Computed values

Q: What does HSE06 ΔSCF on r2SCAN geometries give for a Ga atom (neighbours O at 1.86, 1.87, 1.91 and 2.19 Å; H at 1.66 Å; nearest metal Zn at 3.03 Å; 1.66 Å from the defect) at an O vacancy holding one H (charge -1; as H on metal; the missing O was bonded to 2 In and 1 Zn; nearest metals In at 1.8 Å, In at 1.9 Å, Zn at 2.2 Å, Ga at 2.8 Å and Ga at 3.0 Å) in InGaZnO₄ in the amorphous phase (remark: not checked against measurements; a learned potential made the glass; the structure isn't a minimum in HSE06; it may ionize in a larger cell; metals trap two of the electrons, and in HSE06 such forms are almost never as stable as charge +1; without the cell's charged background, about 0.2 eV higher per unit of positive charge)?
A: The Ga 2p BE shift vs. mean Ga BE of the defect-free film is -0.10 eV.